DFT results

HISS predicts that a H–Al defect pair (H_i–Al_Hf) in baddeleyite-type hafnium oxide (net spin 1 μB at charge +1 and 0 μB at charge 0) (remark: the same atoms are lower as another defect; the host also self-traps holes; such values missed their lab check) has a vertical optical ionization energy, hole to the valence band, initial charge state +1 of 2.37 eV.